Simulation summary

* Ca4MgAg3 in P4/mmm, No. 123, Li(Ag) (site 2 of 3), 1 in 12: DFT-r2SCAN density of states within about 0.4 eV of the Fermi level 0.710 states/eV per atom
* Ni6In2SnSb in P-6m2, neutral Ni vacancy (next to 3 In, 5 Ni and 3 Sn), 30-atom cell: DFT (LDA) density of states within about 0.4 eV of the Fermi level 0.653 states/eV per atom
* HfTi3CrC5 in R3m, No. 160, neutral Hf(Cr), 40-atom cell: DFT-r2SCAN (remark: doubtful: a missing or small moment may come from starting with too little spin, or none) density of states within about 0.4 eV of the Fermi level 0.266 states/eV per atom
* Mg2BeRh5B2 in P4/mbm, No. 127: DFT-PBEsol density of states within about 0.4 eV of the Fermi level 0.354 states/eV per atom